Calculated properties

With LDA, we obtain for Mg (Im-3m) an average DOS within approximately ±0.2 eV of the Fermi level of 0.415 states/eV per atom, a relative energy vs. the R-3m polymorph of 25.95 meV per atom, a Voigt–Reuss–Hill shear modulus of 12.72 GPa, an E_VRH of 34.61 GPa and a ν (Hill average) of 0.361. In the lab, Mg (P63/mmc) shows a Poisson's ratio of 0.291 (293 K, isotropic aggregate). In the lab, Mg (hcp, P63/mmc) shows a Young's modulus of 44 GPa (293 K). In the lab, Mg (hexagonal, P63/mmc) shows a shear modulus of 17.7 GPa. Calculations on BaCoNiO5Sr (Pmmm) (under biaxial strain of -4.5% in the (100) plane, other dimensions fixed) with PBE yield an average DOS within approximately ±0.2 eV of the Fermi level of 0.730 states/eV per atom, a spin polarization near the Fermi level of -73.52 %, a maximum atom-resolved spin moment of 2.073 Bohr magnetons, a strain energy per atom of 51.02 meV per atom and a direction-averaged in-plane stress σip (positive for tension) of -15.32 GPa. Calculations on FeMnPt6 (P4/mmm) with RPBE yield an average DOS within approximately ±0.2 eV of the Fermi level of 0.797 states/eV per atom, a spin polarization near the Fermi level of 4.72 % and a maximum atom-resolved spin moment of 3.912 Bohr magnetons. With LAK, we obtain for ZrMoCN (R3m) an average DOS within approximately ±0.2 eV of the Fermi level of 0.388 states/eV per atom and an avg. Fermi velocity vF of 4.724 10⁵ m/s. Calculations on Re2S3Se (P3m1) (pressurized to 1.5 GPa) with r2SCAN+D3(BJ) yield an average DOS within approximately ±0.2 eV of the Fermi level of 0.875 states/eV per atom. Calculations on a two-dimensional (2D) nanosheet of NbSe2 (biaxial strain ε∥ = +0.75%) with LDA yield an average DOS within approximately ±0.2 eV of the Fermi level of 0.876 states/eV per atom, a strain energy per atom of 1.365 meV per atom and a mean in-plane 2D stress (positive = tensile) of 0.978 N/m. Calculations on TaSnS2 (P63/mmc) with TPSS yield an average DOS within approximately ±0.2 eV of the Fermi level of 0.344 states/eV per atom. Calculations on SiTi (I-4m2) (at the lattice parameters of SiSn) with PBE yield an average DOS within approximately ±0.2 eV of the Fermi level of 0.532 states/eV per atom and an avg. Fermi velocity vF of 2.980 10⁵ m/s. With optB88-vdW, we obtain for LaPt4Si4Y (Cmmm) (-0.5% [100] uniaxial strain) an average DOS within approximately ±0.2 eV of the Fermi level of 0.370 states/eV per atom. With optB88-vdW, we obtain for HfTiNbN3 (P3m1) (-2.4% biaxial strain in the (0001) plane, other dimensions held) an average DOS within approximately ±0.2 eV of the Fermi level of 0.395 states/eV per atom, a strain energy per atom of 25.50 meV per atom and a direction-averaged in-plane stress σip (positive for tension) of -16.65 GPa. Calculations on a two-dimensional (2D) nanosheet of MoSe4Sn (at the lattice parameters of SnMoS4) with r2SCAN yield an average DOS within approximately ±0.2 eV of the Fermi level of 0.337 states/eV per atom. Calculations on SrCaNb2O6 (P4/mmm) with LDA yield an average DOS within approximately ±0.2 eV of the Fermi level of 0.236 states/eV per atom. With PW91, we obtain for In2Na (I4/mmm) an average DOS within approximately ±0.2 eV of the Fermi level of 0.329 states/eV per atom and an avg. Fermi velocity vF of 9.151 10⁵ m/s. With LDA, we obtain for B1 SbSc an average DOS within approximately ±0.2 eV of the Fermi level of 0.180 states/eV per atom, an avg. Fermi velocity vF of 7.006 10⁵ m/s, a Voigt–Reuss–Hill shear modulus of 40.69 GPa, an E_VRH of 103.8 GPa, an elastic stiffness c11 of 184.1 GPa and an elastic stiffness c12 of 23.55 GPa. Calculations on N2SnZn (P-6m2) with PBE+D3(BJ) yield an average DOS within approximately ±0.2 eV of the Fermi level of 0.262 states/eV per atom and an avg. Fermi velocity vF of 2.862 10⁵ m/s. Calculations on Ni4GeSi3 (Pm) with PBE yield an average DOS within approximately ±0.2 eV of the Fermi level of 0.276 states/eV per atom. With LDA (VWN), we obtain for a two-dimensional (2D) nanosheet of HfS4V an average DOS within approximately ±0.2 eV of the Fermi level of 0.585 states/eV per atom, a spin polarization near the Fermi level of 43.93 % and a maximum atom-resolved spin moment of 0.652 Bohr magnetons. Calculations on HfO6VZr (P3m1) with PBE yield an average DOS within approximately ±0.2 eV of the Fermi level of 0.339 states/eV per atom, a spin polarization near the Fermi level of 100 % and a maximum atom-resolved spin moment of 1.064 Bohr magnetons. With r2SCAN+D3(BJ), we obtain for PbSSeZn (P4/mmm) (pressurized to 4 GPa) an average DOS within approximately ±0.2 eV of the Fermi level of 0.184 states/eV per atom and an avg. Fermi velocity vF of 7.808 10⁵ m/s. Calculations on HfNbS6Sn (P3m1) with r2SCAN yield an average DOS within approximately ±0.2 eV of the Fermi level of 0.258 states/eV per atom. With r2SCAN, we obtain for S5TaV (I4mm) (pressurized to 2 GPa) an average DOS within approximately ±0.2 eV of the Fermi level of 0.536 states/eV per atom. With revPBE, we obtain for BiFeO3 (R3m) (at 16 GPa) an average DOS within approximately ±0.2 eV of the Fermi level of 0.537 states/eV per atom, a spin polarization near the Fermi level of -68.84 % and a maximum atom-resolved spin moment of 2.163 Bohr magnetons. In experiments on BiFeO3 (R3c) at ambient pressure, the ordered moment is 3.75 μB (for Fe). Calculations on TaW (Cmme) ((100) biaxial strain, ε = -0.5%) with PBEsol yield an average DOS within approximately ±0.2 eV of the Fermi level of 0.689 states/eV per atom, an avg. Fermi velocity vF of 5.968 10⁵ m/s, a strain energy per atom of 0.967 meV per atom and a direction-averaged in-plane stress σip (positive for tension) of -1.888 GPa. With LDA, we obtain for LiRh (P-6m2) (-3% biaxial strain in the (0001) plane) an average DOS within approximately ±0.2 eV of the Fermi level of 0.628 states/eV per atom, an avg. Fermi velocity vF of 5.071 10⁵ m/s, a strain energy per atom of 36.78 meV per atom and a direction-averaged in-plane stress σip (positive for tension) of -17.00 GPa.